Simulation summary

1. InSc2N(001) slab (space group No. 63), d_slab = 9.0 Å: PBEsol surface energy per unit area 1.13 J/m^2
2. In3P2Sb(110) slab (space group No. 36), d_slab = 8.4 Å: PET-OMAD-S (machine-learned potential) surface energy per unit area 0.49 J/m^2
3. CsK2At3 (space group P-3m1), (10-10) surface, 13.5 Å film: HSE06 surface energy per unit area 0.22 J/m^2
4. Zn4CdSe4Te(010) slab (space group No. 44), d_slab = 4.1 Å: r²SCAN+D3(BJ) (remark: doubtful: it includes the strain energy of another functional's geometry) surface energy per unit area 0.42 J/m^2
5. CuNi2Ge4(10-11) slab (space group No. 166), d_slab = 9.8 Å: PBEsol surface energy per unit area 1.05 J/m^2
6. CdAg2GeSe3Te(010) slab (space group No. 8), d_slab = 12.6 Å: PET-OMAD-S (machine-learned potential) surface energy per unit area 0.36 J/m^2
7. SrLa2Ag (space group P4mm), (110) surface, 10.6 Å film: HSE03 (remark: doubtful: it includes the strain energy of another functional's geometry) surface energy per unit area 0.58 J/m^2
8. Rh2YCa(110) slab (space group No. 123), d_slab = 9.5 Å: PET-OMat-S (machine-learned potential) surface energy per unit area 1.07 J/m^2
9. CdMg2S2Se(100) slab (space group No. 36), d_slab = 12.3 Å: LDA (remark: doubtful: it includes the strain energy of another functional's geometry) surface energy per unit area 0.66 J/m^2
10. FeIrGa (space group P-62m), (10-10) surface, 4.1 Å film: optPBE-vdW (remark: doubtful: it includes the strain energy of another functional's geometry) surface energy per unit area 1.78 J/m^2
11. Ni2CuAl3 (space group P4/mmm), (110) surface, 6.1 Å film: HSE03 (remark: doubtful: it includes the strain energy of another functional's geometry) surface energy per unit area 1.51 J/m^2
12. ZrScSr2O6(010) slab (space group No. 14), d_slab = 8.7 Å: HISS (remark: doubtful: it includes the strain energy of another functional's geometry) surface energy per unit area 1.13 J/m^2
13. Pb4SnSe2Te3 (space group Cm), (010) surface, 4.4 Å film: r²SCAN+rVV10 (remark: doubtful: it includes the strain energy of another functional's geometry) surface energy per unit area 0.32 J/m^2
14. CdKAs(100) slab (space group No. 129), d_slab = 4.5 Å: r2SCAN surface energy per unit area 0.41 J/m^2
15. Ir3Mg2Sb(10-10) slab (space group No. 164), d_slab = 11.5 Å: rev-vdW-DF2 (remark: doubtful: it includes the strain energy of another functional's geometry) surface energy per unit area 1.62 J/m^2
16. ordered Sr0.5Ca1.5Zn(101) slab (space group No. 123), d_slab = 14.3 Å: PET-OMAD-S (machine-learned potential) surface energy per unit area 0.63 J/m^2
17. PtGdSi(110) slab (space group No. 109), d_slab = 11.6 Å: PBEsol surface energy per unit area 1.40 J/m^2
18. BaPdSn (space group P213), (001) surface, 14.2 Å film: r2SCAN (remark: doubtful: it includes the strain energy of another functional's geometry) surface energy per unit area 0.79 J/m^2
19. LaSO (space group Cmce), (110) surface, 8.0 Å film: r2SCAN surface energy per unit area 0.98 J/m^2
20. Fe4B3 (space group C2/c), (001) surface, 7.4 Å film: r2SCAN (remark: doubtful: it includes the strain energy of another functional's geometry) surface energy per unit area 3.42 J/m^2
21. AgAsO3(10-11) slab (space group No. 148), d_slab = 12.4 Å: LDA (remark: doubtful: it includes the strain energy of another functional's geometry) surface energy per unit area 0.72 J/m^2
22. magnesium cyanamide (MgCN2) (space group No. 62), (010) surface plane, d_slab = 6.5 Å: PET-MAD-S 1.6 (machine-learned potential) surface energy per unit area 0.71 J/m^2
23. CuGe2As3(010) slab (space group No. 9), d_slab = 5.9 Å: vdW-DF2 (remark: doubtful: it includes the strain energy of another functional's geometry) surface energy per unit area 0.57 J/m^2
24. Sr3Zn2Sn2 (space group Immm), (100) surface, 11.4 Å film: BEEF-vdW (remark: doubtful: it includes the strain energy of another functional's geometry) surface energy per unit area 0.73 J/m^2
25. C40 titanium disilicide(11-20) slab, d_slab = 8.6 Å: HISS (remark: doubtful: it includes the strain energy of another functional's geometry) surface energy per unit area 2.05 J/m^2
26. GaIn2Sc2N5(010) slab (space group No. 71), d_slab = 6.8 Å: r2SCAN surface energy per unit area 1.05 J/m^2
27. YCa4Se5(001) slab (space group No. 139), d_slab = 14.6 Å: PBEsol surface energy per unit area 0.43 J/m^2
28. MgCdSSe (space group Pmn21), (110) surface, 10.8 Å film: rev-vdW-DF2 (remark: doubtful: it includes the strain energy of another functional's geometry) surface energy per unit area 0.51 J/m^2
29. Au5Pd4(100) slab (space group No. 139), d_slab = 4.3 Å: HSE03 (remark: doubtful: it includes the strain energy of another functional's geometry) surface energy per unit area 1.36 J/m^2
30. Ru4MnV5(110) slab (space group No. 123), d_slab = 8.3 Å: PBEsol surface energy per unit area 2.76 J/m^2
31. CuAuZr(100) slab (space group No. 107), d_slab = 5.1 Å: PBEsol surface energy per unit area 2.01 J/m^2
32. AlMo2Ti(110) slab (space group No. 216), d_slab = 11.0 Å: PET-OMat-S (machine-learned potential) surface energy per unit area 2.04 J/m^2